Task: estimate the HSE06 on r²SCAN geometries result for an O atom (bonded to 3 Ga; 2.59 Å from the defect) at an O vacancy holding two H (charge +2; as one H on metal and a hydroxyl; the missing O was bonded to 3 Ga; nearest metals Ga at 1.9 Å, Ga at 2.3 Å, Ga at 2.5 Å, Ga at 2.7 Å and Ga at 2.9 Å) in non-crystalline Ga2O3 (remark: such values missed their lab check; a learned potential made the glass).
Answer: ¹⁷O quadrupolar coupling constant C_Q 4.98 MHz